Computed values

near-interfacial O vacancy in the Al$_{2}$O$_{3}$/In$_{0.5}$Ga$_{0.5}$As(001) heterostructure (As-terminated substrate), 1.8 Å into the amorphous Al2O3 from interface 1, the upper As-terminated (001) face of In0.5Ga0.5As against Al2O3, total charge 0, reaction: the O vacancy + H2 → 2 H on its cations | HSE (remark: one path at one site in one model; an end point may not be fully relaxed; the path dips below its start; not checked against measurements) | relative energy of the initial state (zero: separated neutral site and H$_{2}$ gas molecule): 0.67 eV
interstitial O in amorphous In-Ga-Zn-O with an In:Ga:Zn atomic ratio of 5:1:6, at a site where it rests at charge 0 as a peroxide ion, with O bonded to Ga at 1.88 Å, In at 2.37 Å, and O bonded to Zn at 2.01 Å, Zn at 2.12 Å, In at 2.36 Å | r²SCAN (remark: a learned potential made the glass; not checked against measurements, and a related check on crystals missed; a single hole may be bound too weakly; one site in one model; includes a lasting rearrangement of the glass) | correlation energy U: 0.46 eV
Mg/Mo co-doped tetragonal ZrO$_{2}$ (P42/nmc) with 6.25% Mg and 6.25% Mo on the cation sites, stress-free, one quasi-random Zr28Mg2Mo2O64 cell | GGA-PBEsol (remark: not checked against measurements; the tetragonal cell is distorted, and is tetragonal only on average; the cell is held, and may deform if free) | tr(ε$_{∞}$)/3: 5.58
H/Si(100)-(2×1) with H-Si-Si-H dimers, etch step (*Si)2(*SiH)SiF + HF(g) + H2O(g) → (*Si)(*SiH)SiF2 + *SiH + H2O(g) (HF breaking the Si-Si back bond, with H2O as the proton's relay; doped with As; As in place of a subsurface Si, two bonds from the site), 1.18 nm² cell | r²SCAN+rVV10 (remark: a state is metallic, and so sensitive to the k-mesh; for very heavy doping, and the dopant's effect is uncertain by about 0.1 eV; its k-points omit Γ, so the gap may be too wide) | theoretical E$_{g}$ (thin slab with surface states, after the step, any gaseous product desorbed): 0.00 eV
HfO2 in Pca21, N on O's site next to N on O's site, charge -1, spin 1/2, on the O site with 3 Hf at a mean 2.10 Å and the O site with 4 Hf at a mean 2.18 Å, about C1 symmetry, nucleus: Hf with 2 N at 2.10 to 2.15 Å and 5 O at 2.12 to 2.21 Å, 2.1 Å from the atom with the most spin | DD-PBE0 on HSE06 geometries (remark: this charge is never the stable one; the electron may be partly the host's own) | net unpaired spin inside the atomic Voronoi polyhedron: -0.011 electrons
atomic H adsorbed on Ru(10-15) precovered with 1.2 cymene per nm², 1.69 nm² cell, cymene: p-cymene | optB88-vdW//rev-vdW-DF2 (remark: the same calculation in rev-vdW-DF2 missed its lab check on clean surfaces; the clean surface's cell may differ in width) | change in E$_{ads}$ with respect to the pristine surface (positive = less strongly bound): -0.25 eV
acetic acid adsorbed on Ge(110), with one H on each top Ge atom, coverage 0.74 per nm², intact | rev-vdW-DF2//r²SCAN+rVV10 (remark: not checked against measurements) | adsorption energy, defined as E(adsorbate/surface) − E(surface) − E(free adsorbate): -0.23 eV
bare Ir(111), band of the bend of SiH bonded to Cl and two Ir (the lower in wavenumber of 2 such; one mode per cell) at the reacting site before the step SiH2Cl* → SiH2* + Cl* (earlier: SiH2Cl2 dissociates at its bond to Cl), 1.0 nm² cell | rev-vdW-DF2 (remark: not checked against measurements; one H had left the Si atom beforehand, which the equation doesn't show) | IR intensity per cell with the field normal to the surface: 1.6 km/mol
clean (0001) surface of β-Si$_{3}$N$_{4}$, C atom (in C2F2; bonded to F and C, and to N of the surface) of reacted hexafluorobutadiene (split into C2F3 (on N and Si), C2F2 (on N and Si) and F (on Si)), coverage 0.67 per nm² | r²SCAN on r²SCAN+rVV10 geometries (remark: the surface is metastable, as it has a lower form; other products may be lower) | net Bader charge of the carbon atom in the ground state: 0.87 e | net Bader charge of the core-ionized carbon atom, core-hole charge included: -0.11 e | Bader electrons gained by the adsorbate upon core-hole creation (overestimates the charge transfer): 0.92
ZrSi$_{2}$ (zirconium silicide) in Cmcm, silicon-site osmium, the lowest of the inequivalent sites | RPBE on r²SCAN geometries (remark: not checked against measurements) | heat of solution of osmium (references: bulk Os and bulk Si): 1.22 eV
fluorinated α-Al2O3(0001), with 10.2 F per nm², reaction Al* + 3 F* + 2 CF3COOH(g) → Al vacancy + AlF(CF3COO)2(g) + 2 HF(g) at a top Al atom (originally bonded to 3 F and 3 O), in a rebuilt form of the surface, 1.37 nm² cell | r²SCAN+rVV10 (remark: this method missed its lab check on which materials etch; the surface has many rebuilt forms, and lower ones may exist) | total reaction energy per atom removed: 4.71 eV
AlN(10$\bar{1}$0) fully covered with Al-NH$_{2}$ and N-H groups (one NH$_{2}$ per top Al, one H per top N), F atom (in F5W; bonded to W; accepting 2 H bonds from N; one of 4 alike) of reacted WF6 (split into F5H2NW (with NH2 from the slab, on N) and F (on Al)), coverage 1.08 per nm² | HSE06 ΔSCF on r²SCAN+rVV10 geometries (remark: not checked against measurements; other products may be lower) | ΔBE(F 1s) vs. F bonded to W in WF$_{6}$(g): -4.25 eV
reaction MoCp2Cl2* → Mo(cyclo[CCHCHCHCH])CpCl2* + H* on Mo(110) precovered with 24.0 B per nm², 1.75 nm² cell | r²SCAN+rVV10//rev-vdW-DF2 (remark: the same calculation in rev-vdW-DF2 missed its lab check on clean surfaces' barriers; the barrier may be too high, as the path starts above the reactants' lowest state; the search may have missed a lower arrangement of the layer; it binds differently on the clean surface; further bonds break past the saddle) | transition-state destabilization relative to the clean surface, both energies referenced to the gas (positive = less stable): 2.31 eV
antipolar orthorhombic (Pbca) HfO2 with Gd on 6.25% of the cation sites and compensating vacancies on 1.56% of the O sites, clamped to the polar phase's (001) plane at -3% biaxial strain, in its own lowest orientation, one quasi-random Hf30Gd2O63 cell | GGA-PBEsol (remark: not checked against measurements) | total energy difference with respect to the Pca2_1 ferroelectric film: -77.7 meV per formula unit
gas-phase ion-pair formation e⁻ + P(NH2)(OtBu)2 → P(NH2)(OtBu)⁺ + OtBu⁻ + e⁻ | B2GP-PLYP-D3(BJ)//ωB97X-D3(BJ) (remark: not checked against measurements) | E$_{th}$ (thermochemical, 0 K): 7.86 eV
amorphous mixed oxide of indium, gallium and zinc in the atomic proportions 5:1:3, In atom (neighbours O at 2.07, 2.08, 2.20 and 2.23 Å; nearest metal Zn at 3.19 Å; 2.08 Å from the defect) with the most spin in its sphere at an O vacancy holding one H (charge 0; as H on metal; the missing O was bonded to 2 In and 2 Zn; nearest metals Zn at 2.0 Å, In at 2.1 Å, In at 2.1 Å, Zn at 3.2 Å and Zn at 3.5 Å) | r²SCAN (remark: not checked against measurements; a learned potential made the glass; it may ionize in a larger cell; this method's Ga and In couplings were 30 to 70% too small in two measured radicals; the isotropic part lacks core polarization; this form is never the stable one in HSE06) | isotropic ¹¹⁵In HFCC: 3245 MHz | A$_{min}$(¹¹⁵In) (hyperfine principal value of smallest magnitude): 3170 MHz | intermediate-magnitude principal value of the ¹¹⁵In hyperfine tensor: 3174 MHz | largest-magnitude principal value of the ¹¹⁵In hyperfine tensor: 3392 MHz